Compound, Space group, System, Theory, Half the trace of the surface stress tensor (tensile positive) [N/m]
trigonal GaCo2Ge2, "P-3m1, no. 164", "(0001) surface, terminated by Ge over Co", r2SCAN, 4.1
monoclinic Cd2Cu2Ba2S5, "C2/m, no. 12", "(001) surface, terminated by a half-occupied layer of S over S and Ba", r2SCAN, 0.2